First-principles data

## Rh3Cu3Al2 (space group R-3m)
PET-MAD-S 1.6 (machine-learned potential) results
volume: 13.2 Å3/atom